Simulation summary

At the HSE06@PBE level, a 2D sheet of W2Se3S (uniaxial ε = +3% along the shortest lattice translation) shows an electron affinity of 3.49 eV.